{"formula": "film of Fm-3m erbium arsenide (100) on F-43m zinc sulfide (110)", "xc": "r2SCAN+rVV10 with HSE06 band edges", "remark": "this method failed a lab check: a barrier's change between two metals on one substrate; 4f levels left out", "electron barrier [eV]": 1.48, "hole barrier [eV]": 1.92}
{"formula": "Ti8Ga4N", "sg": "No. 47", "xc": "DFT-r2SCAN", "volume [Å³/atom]": 15}
{"formula": "R-3m barium hexafluorosilicate (10-10) covered by R-3m barium hexafluorogermanate (10-10), coincidence cell 2", "xc": "r2SCAN+rVV10", "work of separation [J/m²]": 1.02, "shortest distance across [Å]": 2.71, "interface dipole [eV]": 0.166}
{"formula": "Si0.84375Ge0.15625/silicon heterojunction, (001) orientation, at the in-plane lattice constant of Si", "xc": "HSE06 with spin–orbit coupling", "electron barrier from the first layer into the second [eV]": -0.0420, "hole barrier from the first layer into the second [eV]": 0.164, "calculated first layer's gap [eV]": 1.00, "calculated second layer's gap [eV]": 1.12}
{"formula": "Fm-3m Al(100) on Fm-3m NaCl(100)", "xc": "r2SCAN+rVV10", "remark": "this method failed a lab check: work of separation", "work of separation [J/m²]": 0.250}
{"formula": "Ta3Si", "sg": "No. 86", "case": "partner: Zn(0001)", "xc": "DFT-r2SCAN", "work of adhesion to Zn(0001) by r2SCAN [J/m²]": 2.36, "wetting ratio with Zn(0001) by r2SCAN": 3.03, "energy of the interface with Zn(0001) by r2SCAN [J/m²]": 0.46}
{"formula": "Fm-3m lithium fluoride (100) covered by Pm-3m Ti3AlN(100)", "xc": "r2SCAN+rVV10", "remark": "this method failed a lab check: work of separation", "work of separation [J/m²]": 1.16}
{"formula": "F-43m aluminum antimonide (110) covered by Fd-3m YPt2(110)", "xc": "r2SCAN+rVV10", "shortest distance across [Å]": 2.41, "interface dipole [eV]": -0.0565}
{"formula": "P-3m1 magnesium antimonide (0001)/Pnma antimony trisulfide (100) interface", "xc": "r2SCAN+rVV10 with HSE06 band edges", "valence offset (film less substrate) [eV]": 1.41, "conduction offset (film less substrate) [eV]": 0.144}
{"formula": "P42/mnm magnesium fluoride (110)/Pnma strontium yttrium oxide (100) interface", "xc": "r2SCAN+rVV10 with HSE06 band edges", "valence offset (film less substrate) [eV]": -5.11, "conduction offset (film less substrate) [eV]": -0.783}
{"formula": "NaY13Mg4Zr2Os2Rh18", "sg": "No. 123", "xc": "DFT-r2SCAN", "shear modulus [GPa]": 48, "Young's modulus [GPa]": 126}
{"formula": "Pnnm platinum dioxide (100) covered by P42/mnm magnesium fluoride (100), coincidence cell 2", "xc": "r2SCAN+rVV10", "work of separation [J/m²]": 2.53, "shortest distance across [Å]": 1.99, "interface dipole [eV]": -0.458}
{"formula": "P-4m2 Si3Ge(110) [diamond structure (100)] covered by Fm-3m sodium chloride (100)", "xc": "r2SCAN+rVV10", "shortest distance across [Å]": 3.10}
{"formula": "Fm-3m RbF(100) on Fm-3m RbH(100)", "xc": "r2SCAN+rVV10", "work of separation [J/m²]": 0.165, "shortest distance across [Å]": 2.96, "interface dipole [eV]": -0.205}
{"formula": "amorphous TiZrO4 in contact with 4H-SiC", "xc": "DFT-r2SCAN", "remark": "a learned potential made the glass", "insulator density [g/cm³]": 4.29, "insulator's optical permittivity": 4.57}
{"formula": "Pnma germanium monosulfide (001) covered by Fm-3m barium telluride (100)", "xc": "r2SCAN+rVV10", "work of separation [J/m²]": 0.345, "shortest distance across [Å]": 3.29, "interface dipole [eV]": -0.407}
{"formula": "molybdenum(110) contact to molybdenum ditelluride monolayer", "xc": "r2SCAN+rVV10", "unrelaxed work of separation [J/m²]": 1.59, "spacing [Å]": 2.62, "work function of the contact [eV]": 4.77, "change of vacuum level on adding the sheet [eV]": -0.525}
{"formula": "film of Fm-3m rhodium(100) on P-4m2 InGaAs2(001) [zincblende (100)]", "xc": "r2SCAN+rVV10 with HSE06 band edges", "remark": "this method failed a lab check: a barrier's change between two metals on one substrate", "electron barrier [eV]": 0.213, "hole barrier [eV]": 0.346}
{"formula": "ordered HgIn0.25Ga1.75O4", "sg": "No. 12", "xc": "r2SCAN+rVV10", "formation energy [eV/atom]": -1.6}
{"formula": "Pm-3m SrTiO3(100) on P63/mmc MoS2(0001)", "xc": "r2SCAN+rVV10 with HSE06 band edges", "valence offset (film less substrate) [eV]": -1.19, "conduction offset (film less substrate) [eV]": 0.701}
{"formula": "I41/amd hafnium silicate (101) covered by Fm-3m iridium(100)", "xc": "r2SCAN+rVV10", "remark": "this method failed a lab check: work of separation", "work of separation [J/m²]": 1.61}
{"formula": "TlY2Ta3O12", "sg": "P2/c", "xc": "DFT-r2SCAN", "density [g/cm³]": 8.18, "energy above competing phases [meV/atom]": 9, "cohesive energy [eV/atom]": 6.88}
{"formula": "YSc0.25Lu0.75O3/LaAl0.5Sc0.5O3 heterojunction, (001) orientation, at the in-plane lattice constant of LaAl0.5Sc0.5O3", "xc": "a dielectric-dependent hybrid with spin–orbit coupling", "remark": "this method failed a lab check: barrier for electrons", "electron barrier from the first layer into the second [eV]": -0.533}
{"formula": "I41/amd hafnium silicate (100) covered by Pm-3m potassium magnesium fluoride (100)", "xc": "r2SCAN+rVV10", "work of separation [J/m²]": 1.08, "shortest distance across [Å]": 1.94, "interface dipole [eV]": -1.44}
{"formula": "P63/mmc MoTe2(0001) on Pnma GeSe(100)", "xc": "r2SCAN+rVV10", "work of separation [J/m²]": 0.361, "shortest distance across [Å]": 3.53, "interface dipole [eV]": -0.0994}
{"formula": "Nb3SnP2", "sg": "No. 187", "xc": "DFT-r2SCAN", "net magnetic moment [μB/atom]": 0.0}
{"formula": "ordered Mg0.75Zn0.25Te0.125Se0.25S0.625", "sg": "No. 115", "xc": "DFT-r2SCAN", "density [g/cm³]": 3.15, "energy above competing phases [meV/atom]": 34, "cohesive energy [eV/atom]": 3.58}
{"formula": "Ti5Ga2N(001)", "sg": "No. 139", "xc": "DFT-r2SCAN", "surface energy [J/m2]": 1.8}
{"formula": "ordered Hf0.25Ti0.75FeSb", "sg": "No. 121", "xc": "DFT-r2SCAN", "volume [Å³/atom]": 18}
{"formula": "Fm-3m LiF(100) on Pm-3m BaSnO3(100)", "xc": "r2SCAN+rVV10 with HSE06 band edges", "valence offset (film less substrate) [eV]": -2.68, "conduction offset (film less substrate) [eV]": 6.58}
{"formula": "P-3m1 CaO2H2(0001) covered by R-3m Pt3Te4(0001)", "xc": "r2SCAN+rVV10", "shortest distance across [Å]": 2.52, "interface dipole [eV]": 0.331}
{"formula": "P63mc gallium nitride (11-20) covered by R-3c lanthanum aluminate (01-12)", "xc": "r2SCAN+rVV10", "shortest distance across [Å]": 1.87}